Calculated properties

cubic Sc2O3 (space group Ia-3), interstitial Ta | DFT-r2SCAN | Bader charge of the Ta atom in charge state +5: 2.89 e | Bader charge of the Ta atom in charge state +4: 2.57 e | Bader charge of the Ta atom in charge state +3: 2.23 e | Bader charge of the Ta atom in charge state +2: 1.87 e | Bader charge of the Ta atom in charge state +1: 1.54 e | Bader charge of the Ta atom in charge state 0: 1.13 e
ordered Ga0.25Al0.75P (space group P-43m), Ta replacing Al (Ta_Al), atomically ordered alloy | DFT-r2SCAN | Bader charge of the Ta atom in charge state +2: 1.76 e | Bader charge of the Ta atom in charge state +1: 1.62 e | Bader charge of the Ta atom in charge state 0: 1.42 e